Simulation summary

SrCa$_{2}$TeN$_{4}$ (#31)
functional: PBEsol
heat of formation: -0.53 eV atom⁻¹

MgCoCuZn (Pmmm)
functional: SevenNet-l3i5 (machine-learned potential)
heat of formation: -0.02 eV atom⁻¹

KCdCO$_{3}$Cl (#187)
functional: r2SCAN
heat of formation: -1.65 eV atom⁻¹

TaCo$_{5}$Al$_{4}$ (#123)
functional: LDA
remark: doubtful: it includes the strain energy of another functional's geometry
heat of formation: -0.61 eV atom⁻¹

VCr7 (P4/mmm)
functional: PBEsol
heat of formation: -0.04 eV atom⁻¹

HfPt$_{2}$S$_{3}$Se$_{3}$ (#156)
functional: RPA@r²SCAN
heat of formation: -0.79 eV atom⁻¹

Nb4AlGa (Cmmm)
functional: PBEsol
heat of formation: -0.19 eV atom⁻¹

CdSrSc4O8 (P-31m)
functional: HSE06
heat of formation: -2.86 eV atom⁻¹

TiSnPt$_{2}$S$_{8}$ (#10)
functional: r²SCAN+rVV10
heat of formation: -0.77 eV atom⁻¹

Bi2Sb4Se9 (P-1)
functional: MACE-MPA-0+D3(BJ) (machine-learned potential)
heat of formation: -0.36 eV atom⁻¹

Mn$_{5}$Ru (#38)
functional: RPA@r²SCAN
heat of formation: 0.03 eV atom⁻¹

NiFe$_{3}$O$_{6}$ (#65)
functional: MS0
remark: not the ground state; doubtful: it includes the strain energy of another functional's geometry
heat of formation: -1.44 eV atom⁻¹

Eu$_{3}$Sn$_{2}$Se$_{2}$Te$_{3}$ (#12)
functional: MACE-MPA-0 (machine-learned potential)
heat of formation: -1.24 eV atom⁻¹

CsHgNO$_{3}$Cl$_{2}$ (#194)
functional: SevenNet-l3i5 (machine-learned potential)
heat of formation: -0.89 eV atom⁻¹

Zr$_{2}$W$_{3}$Cr (#166)
functional: HSE06
remark: doubtful: it includes the strain energy of another functional's geometry
heat of formation: 0.10 eV atom⁻¹

Mg$_{2}$CdZnS$_{4}$ (#8)
functional: r2SCAN
heat of formation: -1.26 eV atom⁻¹

MoPt$_{5}$ (#123)
functional: optB86b-vdW
remark: doubtful: it includes the strain energy of another functional's geometry
heat of formation: -0.17 eV atom⁻¹

Sb$_{2}$B$_{3}$N$_{5}$ (#119)
functional: MACE-MPA-0 (machine-learned potential)
heat of formation: -0.06 eV atom⁻¹

Sn$_{2}$BiNbO$_{6}$ (#146)
functional: HSE06
remark: doubtful: it includes the strain energy of another functional's geometry
heat of formation: -1.68 eV atom⁻¹

Li$_{3}$MoO$_{3}$H$_{3}$ (#146)
functional: PBEsol
heat of formation: -1.25 eV atom⁻¹

Ti$_{5}$WZn$_{2}$ (#139)
functional: PET-OMAD-S (machine-learned potential)
heat of formation: -0.12 eV atom⁻¹

HfS$_{2}$O$_{6}$ (#164)
functional: LDA
heat of formation: -2.30 eV atom⁻¹

Ir$_{3}$Pd$_{5}$ (#65)
functional: r2SCAN
heat of formation: 0.15 eV atom⁻¹

UAgAl (#194)
functional: SCAN+rVV10
heat of formation: 0.00 eV atom⁻¹